Compound, Space group, Functional, Remark, Net moment [μB/atom]
NiV2B6, "P6/mmm, no. 191", DFT (r2SCAN), -, 0.00
TlNiO3, P21/c, r2SCAN+U, -, 0.20
Er11Au3, P21/m, DFT (r2SCAN), 4f moments left out; the magnetic order is undecided, 0.10
ZrSb, "P63/mmc, no. 194", r2SCAN+rVV10, -, 0.00
In7Sc, "Fm-3m, no. 225", DFT (r2SCAN), -, 0.00
BiAuCs2, "Cmcm, no. 63", r2SCAN+rVV10, -, 0.00
UYO4, "I41/amd, no. 141", r2SCAN+U, the magnetic order is undecided, 0.17
N2S3O, "Cc, no. 9", r2SCAN+D4, -, 0.00
TiNbO4, I41md, r2SCAN+U, -, 0.00
Rh2RuHf, "P3121, no. 152", DFT (r2SCAN), -, 0.00
KGaTe2, I-42d, DFT (r2SCAN), -, 0.00
In4Tl2O7, "P-3, no. 147", r2SCAN+rVV10, -, 0.00